Computed values

monoclinic Y₄Al₂S [C2/m]; r2SCAN; magnitude of the S quadrupole coupling constant 1.46 MHz; position of the highest-frequency peak in the sulfur NQR spectrum 0.731 MHz
orthorhombic ZrAuGaSn [Pmmm]; r2SCAN; magnitude of the Au quadrupole coupling constant 206 MHz; position of the highest-frequency peak in the gold NQR spectrum 103 MHz
SrIrGa3Al [Pmma]; r2SCAN; magnitude of the Ir quadrupole coupling constant 82.5 MHz; position of the highest-frequency peak in the iridium NQR spectrum 41.7 MHz
rhombohedral Ca₁₂As₆N [R3̄]; r²SCAN+rVV10; magnitude of the N quadrupole coupling constant 0.588 MHz; position of the highest-frequency peak in the nitrogen NQR spectrum 0.441 MHz